* gas-phase reaction [Ag(Me-amd)]2 → 2 Ag(Me-amd), Me-amd: N,N'-dimethylacetamidinato: r2SCAN-D4//PBE0-D3(BJ) (remark: not checked against measurements) Δ_dissH(298 K) 324.9 kJ/mol
* the gas-phase reaction [Sc(NEtMe)3]2 → 2 Sc(NEtMe)3: r2SCAN-D4//PBE0-D3(BJ) (remark: not checked against measurements) Δ_dissH(298 K) 236.2 kJ/mol
* gas-phase reaction [ZnMe(OAc)]2 → 2 ZnMe(OAc): r2SCAN-D4//PBE0-D3(BJ) (remark: not checked against measurements) Δ_dissH(298 K) 92.1 kJ/mol
* gas-phase reaction [Sn(OEt)2]2 → 2 Sn(OEt)2: ωB97M-V//PBE0-D3(BJ) (remark: not checked against measurements) Δ_dissH(298 K) 175.9 kJ/mol, ΔrG (298 K, 1 bar) 116 kJ/mol, ΔrG (500 K, 1 bar) 74 kJ/mol, ΔrG (700 K, 1 bar) 33 kJ/mol
* the gas-phase reaction [In(nPr)3]2 → 2 In(nPr)3: r2SCAN-D4//PBE0-D3(BJ) (remark: the dimer is a loose pair) Δ_dissH(298 K) 31.9 kJ/mol
* gas-phase reaction Ru2O2F8 → 2 RuOF4: RPBE//PBE0-D3(BJ) (remark: not checked against measurements) enthalpy change of dissociation at 298 K -9.9 kJ/mol
* gas-phase reaction [Zn(NHMe)2]2 → 2 Zn(NHMe)2: PBE0-D3(BJ) (remark: not checked against measurements) Δ_dissH(298 K) 147.1 kJ/mol, ΔS(298 K, 1 bar) for the reaction 193 J/(mol K)
* gas-phase reaction [Re(CO)5]2 → 2 Re(CO)5: PBE0-D3(BJ) (remark: not checked against measurements; the dimer is a loose pair) Δ_dissH(298 K) 237.9 kJ/mol, ΔS(298 K, 1 bar) for the reaction 215 J/(mol K)
* gas-phase reaction [Y(vinyl)3]2 → 2 Y(vinyl)3: r2SCAN-D4//PBE0-D3(BJ) (remark: not checked against measurements) Δ_dissH(298 K) 201.6 kJ/mol
* gas-phase reaction [Ge(OiPr)2]2 → 2 Ge(OiPr)2: ωB97M-V//PBE0-D3(BJ) (remark: not checked against measurements) Δ_dissH(298 K) 109.9 kJ/mol, ΔrG (298 K, 1 bar) 42 kJ/mol, ΔrG (500 K, 1 bar) -5 kJ/mol, ΔrG (700 K, 1 bar) -50 kJ/mol
* gas-phase reaction Al2(CH3CH2CH2CH2)2(CH3)4 → 2 Al(CH3CH2CH2CH2)(CH3)2: r2SCAN+rVV10//PBE0-D3(BJ) (remark: not checked against measurements) enthalpy change of dissociation at 298 K 91.6 kJ/mol
* gas-phase reaction [Li(NEt2)]2 → 2 Li(NEt2): PBE0-D3(BJ) (remark: not checked against measurements) Δ_dissH(298 K) 218.9 kJ/mol, ΔS(298 K, 1 bar) for the reaction 171 J/(mol K)
* gas-phase reaction [GaCl2(SMe)]2 → 2 GaCl2(SMe): ωB97M(2)//PBE0-D3(BJ) (remark: not checked against measurements) Δ_dissH(298 K) 159.4 kJ/mol
* gas-phase reaction [VEt4]2 → 2 VEt4: r2SCAN-D4//PBE0-D3(BJ) (remark: not checked against measurements; a ground state's spin is unsure; a species has a lower, rearranged form; the dimer is a loose pair) Δ_dissH(298 K) 10.2 kJ/mol
* the gas-phase reaction [Sc(NHMe)3]2 → 2 Sc(NHMe)3: ωB97M-V//PBE0-D3(BJ) (remark: not checked against measurements) Δ_dissH(298 K) 248.8 kJ/mol, ΔrG (298 K, 1 bar) 190 kJ/mol, ΔrG (500 K, 1 bar) 148 kJ/mol, ΔrG (700 K, 1 bar) 107 kJ/mol
* the gas-phase reaction [MoEt4]2 → 2 MoEt4: ωB97M-V//PBE0-D3(BJ) (remark: not checked against measurements; spin-contaminated; a ground state's spin is unsure; the dimer is a loose pair) Δ_dissH(298 K) 20.9 kJ/mol, ΔrG (298 K, 1 bar) -35 kJ/mol, ΔrG (500 K, 1 bar) -76 kJ/mol, ΔrG (700 K, 1 bar) -116 kJ/mol